First-principles data

According to r²SCAN, CdZn$_6$Se$_7$ (R3m) has a bulk elastic modulus of 63 GPa.